DFT (PBEsol) predicts that Ba4Hf3O10 (space group I4/mmm) has a theoretical band gap of 3.56 eV. rVV10 gives C2H5SbO2 (space group P1) (under 4 GPa) a volume per atom of 10.0 A^3/atom. DFT (PBEsol) predicts that MoRuCoAl (space group Pmmm) (using the TaRuCoAl cell parameters) has a density of states within about 0.2 eV of the Fermi energy of 0.603 states/eV per atom, a mean magnitude of the group velocity on the Fermi surface of 3.824 10⁵ m/s, a spin polarization near EF of 43.12 %, a maximum local spin moment of 1.237 μB, a magnetocrystalline anisotropy energy (positive for an easy axis) of 0.090 meV/atom and a magnetocrystalline anisotropy energy density (positive for an easy axis) of 1.052 MJ/m³. PBEsol+SOC gives uranium antimonide (space group Pm-3m) a magnetization M of 1.27 μB per atom. DFT-LDA predicts that C5H8NO3PS (space group P21/c) (remark: doubtful: it includes the strain energy of another functional's geometry) has a formation energy of -0.67 eV/atom. PET-MAD-S 1.6 (machine-learned potential) gives CsRb2Ag3As2 (space group R-3m) (-3% (0001) biaxial strain) a volume per atom of 29.8 A^3/atom. r2SCAN meta-GGA gives AuGe4 (space group Ccce) (+1.2% (010) biaxial strain) a unit cell dimension a of 6.027 Å, a unit cell dimension b of 10.58 Å, a c lattice constant of 6.038 Å, a D_calc of 8.407 g/cc, an average nearest-neighbor distance of 2.632 Å and a shortest Ge–X distance (X in the first shell) of 2.616 Å. r2SCAN meta-GGA gives BeHgGe2P4 (space group I-4) a volume per atom of 19.8 A^3/atom.